DFT-HSE06 run on interstitial H near the interface of HfSiO4 on Si(001), 0.6 Å into the Si from interface 1, the upper (001) face of Si against HfSiO4, bonded to 1 O at charge +1, bonded to 2 Hf at charge -1 (remark: one site in one model; its depth differs with its charge; this method missed its lab check) finished: disproportionation energy U_eff for 2 D^q → D^(q+1) + D^(q−1), q = 0 = -1.59 eV